Computed values

With r²SCAN, we obtain for the (100) surface of ScNi2 (Fd-3m) (ending in half a plane of Ni over Sc) a work function of 3.81 eV.
With HSE06, we obtain for silicon incorporated on the vanadium sublattice in brannerite-type zinc metavanadate a transition level above valence band (+2/+1) of 1.27 eV, a transition level below conduction band (+2/+1) of 2.55 eV, a transition level above valence band (+1/0) of 1.29 eV, a transition level below conduction band (+1/0) of 2.52 eV, a transition level above valence band (0/-1) of 1.35 eV and a transition level below conduction band (0/-1) of 2.47 eV.
Calculations on an oxygen vacancy in SrCa₃Hf₄O₁₂ (Pm) (site 1b at 0.09 0.5 0.49) with DD-RSH-CAM (remark: further charges may be stable) yield a transition level above valence band (+2/+1) of 4.60 eV, a transition level below conduction band (+2/+1) of 2.92 eV, a transition level above valence band (+1/0) of 5.44 eV and a transition level below conduction band (+1/0) of 2.07 eV.
With r²SCAN with HSE06 band edges, we obtain for vanadium incorporated on the germanium sublattice in strontium orthogermanate (P2₁/c) a transition level above valence band (+1/0) of 3.95 eV, a transition level below conduction band (+1/0) of 1.57 eV, a transition level above valence band (0/-1) of 4.83 eV and a transition level below conduction band (0/-1) of 0.69 eV.
Calculations on a substitutional indium impurity adjacent to a fluorine interstitial defect in diamond cubic silicon with HSE06 yield a binding energy (positive if they attract) (In_Si(-1) + F_i(+1) → In_Si–F_i(0)) of 0.78 eV.
With r²SCAN with HSE06 band edges, we obtain for an oxygen vacancy in calcium metavanadate (C2/m) (site 4i at 0.09 0 0.73) (remark: further charges may be stable) a unpaired electrons (charge +2) of 0.00, a unpaired electrons (charge +1) of 1 and a unpaired electrons (charge 0) of 0.00.
Calculations on ScGa₇N₈(021) (Cm) (outermost layer Ga₄N₄, subsurface ScGa₃N₄, from the bulk band edges) with HSE06 yield an electron affinity of 3.28 eV.
With r²SCAN, we obtain for hafnium incorporated on the aluminum sublattice adjacent to silicon incorporated on the aluminum sublattice in 2H-aluminum nitride (remark: the host may rearrange around Hf_Al–Si_Al(-2)) a transition level above valence band (-1/-2) of 4.86 eV.